InGaZnO4 (space group P2/m), Rh on Ga's site, with its cations ordered, in its lowest form at each charge by HSE06 (remark: not checked against measurements) => P<sub>min</sub> (q = +2, E<sub>F</sub> at VBM), lowest principal value of the elastic dipole tensor P<sub>ij</sub> (P > 0 for expansion) 4.4 eV, P<sub>2</sub> (principal elastic dipole components ordered P<sub>1</sub> ≤ P<sub>2</sub> ≤ P<sub>3</sub>, positive = expansive), q = +2, E<sub>F</sub> = E<sub>VBM</sub> 8.0 eV, largest principal elastic dipole component, q = +2, Fermi level referenced to and set at the VBM (positive sign for lattice dilation) 11.6 eV
bare Ru(0001) slab, one impact of a neutral 25 eV Cl atom, normal incidence, aimed 0.1 Å from the topmost Ru atom, impact parameters 0.10 Å to top-layer Ru and 1.48 Å to Ru lying 2.0 Å below the top, slab temperature 0 K, depth measured from the topmost host atom (negative above it) by r2SCAN molecular dynamics (remark: one trajectory, not a mean) => distance from the projectile to the nearest atom at 0.7 fs 3.41 Å, distance from the projectile to the nearest atom at 5.9 fs 2.78 Å, distance from the projectile to the nearest atom at 11 fs 2.15 Å, distance from the projectile to the nearest atom at 16.4 fs 1.54 Å, distance from the projectile to the nearest atom at 19.6 fs 1.39 Å, distance from the projectile to the nearest atom at 29.2 fs 2.29 Å